First-principles data

Sr2SnI6 [C2/m]
functional: HSE06+D3
computed band gap Eg: 3.1 eV

MnAu4Ag [P4/mmm], (101) surface plane, film 9.4 angstroms in thickness
functional: LDA (VWN)
remark: not the ground state
maximum spin magnetic moment on a single atom: 3.986 Bohr magnetons

V2RhGa [I4/mmm], (100) surface plane, film 10.3 angstroms in thickness
functional: HSEsol
vacuum work function: 4.6 eV

BaLaCuS2Se [Cmcm], substitutional phosphorus impurity at the selenium site, 1 of 6 replaced
functional: r2SCAN
a: 4.198 Å
unit-cell parameter b: 13.78 Å
unit-cell parameter c: 11.08 Å
doped-site bond distance d_avg, averaged over the 2 nearest neighbours: 2.262 Å
relative change in volume per atom: -0.343 %

VCo3Si5 [I-4m2], Ni substituting for Co (next to 8 Si), 1 in 12
functional: HSEsol+SOC
DOS within ~0.4 eV of EF: 0.243 states/eV per atom

RbCaH2F [P4/mmm], Sb substituting for Ca, 1 in 6
functional: HSE12
computed E_gap (HOMO-LUMO): 1.619 eV
M_tot per cell: 1 Bohr magnetons
maximum spin magnetic moment on a single atom: 0.372 Bohr magnetons

AuBi2As, (11-20) slab, about 10 Å thick, orientation given in the ordered crystal's axes, with copper in place of the outermost gold
functional: LDA
remark: doubtful
DOS within ~0.2 eV of EF: 0.460 states/eV per atom

CrTi2NbN4 [R3m], neutral nitrogen-site vacancy (next to 6 Ti), supercell of 32 atoms
functional: r2SCAN
DOS within ~0.4 eV of EF: 0.374 states/eV per atom
spin polarization near the Fermi level: 5.96 %
maximum spin magnetic moment on a single atom: 2.482 Bohr magnetons

NbPd5 [C2/m]
functional: optB88-vdW
DOS within ~0.4 eV of EF: 0.826 states/eV per atom

V2Ni3 [Cmcm], (001) surface plane, film 4.1 angstroms in thickness
functional: PBEsol
net spin moment: 0.2 μB/atom

Sr2P [R-3m], (11-20) surface plane, film 8.9 angstroms in thickness
functional: HISS
E_vac − E_CBM: 2.4 eV

FeCu4Se3S [Cm]
functional: PBEsol
DOS within ~0.4 eV of EF: 0.428 states/eV per atom
spin polarization near the Fermi level: 27.41 %
maximum spin magnetic moment on a single atom: 2.950 Bohr magnetons
mixing energy relative to FeCu4S4 and FeCu4Se4 in the I-42m structure: 0.410 meV atom⁻¹